Calculated properties

cubic boron nitride, boron vacancy paired with a carbon atom occupying a boron lattice site, charge +1, spin 3/2, about Cs symmetry, nucleus: B with 4 N at 1.53 to 1.58 Å, 1.53 Å from the atom with the most spin
functional: hybrid DFT (HSE06)
boron-11 quadrupole coupling constant (QCC): 0.28 MHz
electric field gradient asymmetry parameter: 0.47
atomic spin population (Voronoi partitioning): -0.005 electrons
PAW-sphere s spin population of the atom: -0.004 electrons
spin-up minus spin-down p occupation in the atom's PAW sphere: -0.011 electrons